Simulation summary

compound & symmetry & system & functional & remark & E$_{vac}$ − E$_{CBM}$ [eV] & lab value \\
\hline
AgSnInSe$_3$ (110) surface & Cmcm & slab thickness = 11.3 Å & DFT (LDA) & - & 5.1 & - \\
InBP2 & P3m1 & (11-20) surface, 9.0 Å film & PBEsol+D3 & - & 4.1 & - \\
AgCdInSe$_3$ (010) surface & Cm & slab thickness = 6.4 Å & HSE12s & - & 4.1 & - \\
BaZnOS (barium zinc oxysulfide) & Pca2$_1$ & (100) facet, slab thickness = 12.5 Å & GAM & - & 2.1 & - \\
ZrTiGe$_2$O$_8$ (100) surface & Cmm2 & slab thickness = 9.6 Å & DFT-r2SCAN & - & 6.1 & - \\
CdO (cadmium(II) oxide) & P6$_3$/mmc & (10$\bar{1}$0) facet, slab thickness = 10.0 Å & DFT (LDA) & - & 5.3 & - \\
Sn$_2$Se$_3$ (tin sesquiselenide) & Pnma & (010) facet, slab thickness = 6.0 Å & DFT-PBEsol & doubtful: the cells may differ in a second way, such as a distortion that only some of them made, so their differences needn't come from the stated change & 4.4 & - \\
Mn$_2$GeO$_4$ (manganese orthogermanate) & Pbam & (010) facet, slab thickness = 4.6 Å & DFT-r2SCAN & not the ground state & 3.5 & - \\
YAsSe & Pnma & (010) surface, 3.9 Å film & DFT-HSE06 & - & 4.7 & - \\
Pb$_2$CdSTe$_2$ (10$\bar{1}$0) surface & P$\bar{3}$m1 & slab thickness = 11.3 Å & vdW-DF-cx & - & 4.2 & - \\
Zr3S2Se4 & - & sheet & DFT-HSE06 & - & 5.0 & - \\
Mg$_5$SSe$_4$ (010) surface & Immm & slab thickness = 5.4 Å & DFT-PBEsol & - & 3.1 & - \\
Ag$_2$HgGeS$_3$Se (010) surface & Cm & slab thickness = 11.9 Å & DFT-PBEsol & - & 5.1 & - \\
Ge3As2P & C2/m & sheet, 1 layer & PBEsol+D3(BJ) & - & 3.7 & - \\
K$_2$HgCl$_4$ (010) surface & C2/m & slab thickness = 4.2 Å & DFT-HSE06 & - & 3.1 & - \\
Pb$_3$CdSnTe$_5$ (010) surface & Cm & slab thickness = 6.7 Å & DFT-PBEsol & - & 4.3 & - \\
NbS$_2$H & - & P incorporated on the S sublattice in a sheet, 1/18 substitution & DFT-PBEsol & doubtful & 6.4 & - \\
MgO (magnesia) & P6$_3$mc & (11$\bar{2}$0) facet, slab thickness = 8.1 Å & SCAN & - & 2.3 & MgO (Fm-3m): electron affinity 0.85 eV \\
AlBNP (11$\bar{2}$0) surface & P3m1 & slab thickness = 6.3 Å & BEEF-vdW & - & 3.5 & - \\
scheelite-type potassium pertechnetate (001) surface & - & slab thickness = 6.3 Å & DFT-HSE06 & - & 3.8 & - \\
SrRuNiO$_6$ (11$\bar{2}$0) surface & P312 & slab thickness = 10.0 Å & DFT-PBEsol & doubtful & 5.8 & - \\
Rb2TlBr3 & Immm & (001) surface, 21.5 Å film & r2SCAN+rVV10 & - & 1.1 & - \\
In$_4$AlP$_2$Sb$_3$ (100) surface & C2 & slab thickness = 19.5 Å & DFT-r2SCAN & - & 3.4 & - \\
Li$_2$PtH$_6$ (lithium hexahydridoplatinate(IV)) & Fm$\bar{3}$m & (111) facet, slab thickness = 7.6 Å & WC & - & 2.9 & - \\